First-principles data

alpha-gallium nitride, cadmium incorporated on the gallium sublattice next to cadmium incorporated on the gallium sublattice, most stable configuration of each charge state
functional: HSE06
remark: not checked against measurements
relaxation volume (charge 0): 16.8 Å³
slope of the formation energy with tensile biaxial strain in the (001) plane (charge 0): -322 meV/%
slope of the formation energy with tensile strain under uniaxial stress along [100] (charge 0, minimum over orientations): -123 meV/%
slope of the formation energy with tensile strain under uniaxial stress along [100] (charge 0, maximum over orientations): -83 meV/%

monoclinic hafnia (P21/c, monoclinic), silicon incorporated on the hafnium sublattice next to silicon incorporated on the hafnium sublattice, most stable configuration of each charge state
functional: HSE06
remark: not checked against measurements
relaxation volume (charge 0): -2.9 Å³
slope of the formation energy with tensile biaxial strain in the (001) plane (charge 0): 169 meV/%
slope of the formation energy with tensile strain under uniaxial stress along [100] (charge 0): -27 meV/%

3C-silicon carbide (F-43m, cubic), vanadium incorporated on the silicon sublattice, most stable configuration of each charge state
functional: HSE06
remark: not checked against measurements
relaxation volume (charge +1, Fermi level at the valence band top): 1.7 Å³
relaxation volume (charge +1, Fermi level at the conduction band bottom): 1.3 Å³
slope of the formation energy with tensile biaxial strain in the (001) plane (charge +1, Fermi level at the valence band top): -33 meV/%
slope of the formation energy with tensile strain under uniaxial stress along [110] (charge +1, Fermi level at the valence band top): -18 meV/%

α-Al2O3 (R-3c), Ge on Al's site next to Si on Al's site, in its lowest form at each charge
functional: HSE06
remark: the pair may not be bound; not checked against measurements
relaxation volume (charge +2, Fermi level at the valence band top): -0.1 Å³
relaxation volume (charge +2, Fermi level at the conduction band bottom): 16.3 Å³
slope of the formation energy with tensile biaxial strain in the (001) plane (charge +2, Fermi level at the valence band top): 172 meV/%
slope of the formation energy with tensile strain under uniaxial stress along [100] (charge +2, Fermi level at the valence band top, minimum over orientations): 60 meV/%
slope of the formation energy with tensile strain under uniaxial stress along [100] (charge +2, Fermi level at the valence band top, maximum over orientations): 61 meV/%